Cu₂GeS₃ (copper germanium sulphide) (Imm2, No. 44), (100) surface plane, 9.4 Å film / r²SCAN+SOC / EA 4.9 eV
BaNiO₃ (barium nickel trioxide) (P6₃mc, No. 186), (112̄0) surface plane, 11.2 Å film / HSE12 / EA 3.6 eV